Simulation summary

BaPtGe3 (space group No. 107), r²SCAN geometry; PBEsol + Boltzmann transport with a constant mean free path (remark: the same calculation in r2SCAN missed its lab check; a component's sign depends on the scattering that is assumed); ordinary weak-field Hall coefficient at 295 K (negative if electron-like) (field along a) 0.127 ×10⁻¹⁰ m³/C; ordinary weak-field Hall coefficient at 295 K (negative if electron-like) (field along c) 4.39 ×10⁻¹⁰ m³/C; ordinary weak-field Hall coefficient at 295 K (negative if electron-like) (averaged over directions) 1.55 ×10⁻¹⁰ m³/C
β-trisilicon tetranitride, Mg substitutional on Si (Mg_Si), charge 0, Cs symmetry, local vibrational mode: the 2nd highest of 6, mostly of atoms other than the defect's Mg; DFT-r2SCAN (remark: may lie within the host's longitudinal optical band); share of the mode's kinetic energy (on an N 1.92 Å from the defect's Mg, the higher in share of 2 such) 0.46; share of the mode's kinetic energy (on an N 1.92 Å from the defect's Mg, the lower in share of 2 such) 0.30; share of the mode's kinetic energy (on a nearby Si, the highest in share of 4 such) 0.07; share of the mode's kinetic energy (on a nearby Si, the 2nd highest in share of 4 such) 0.04; share of the mode's kinetic energy (on a nearby Si, the 3rd highest in share of 4 such) 0.04; share of the mode's kinetic energy (on a nearby Si, the 4th highest in share of 4 such) 0.03
reaction RuCp2* + O* → Ru(cyclo[CCHCHCHCH])(Cp)* + OH* on Ru(0001) precovered with 5.0 O per nm², lateral cell area: 1.59 nm²; optB88-vdW//rev-vdW-DF2 (remark: the same calculation in rev-vdW-DF2 missed its lab check on clean surfaces' barriers; the clean surface was searched harder than the layer; only an estimate, as no saddle converged; the clean surface's cell may differ in width); energy of the transition state less that on the clean surface, both relative to the gas 0.70 eV
substrate-free ZrO2 film with a thickness of 8 cation layers, cut parallel to the (110) plane of the polar Pca21 crystal, c-axis polarization, substitution of 2 F for one O on both sides of the slab (2 per side, cell area 37 Å²); r2SCAN+rVV10 (remark: not checked against measurements); change from the bulk in the spacing between cation layers 1 and 2 (counted from the surface, mean of both faces) 4.0 %; change from the bulk in the spacing between cation layers 2 and 3 (counted from the surface, mean of both faces) -1.6 %; change from the bulk in the spacing between cation layers 3 and 4 (counted from the surface, mean of both faces) 2.6 %; change from the bulk in the spacing between cation layers 4 and 5 (counted from the surface, mean of both faces) -1.1 %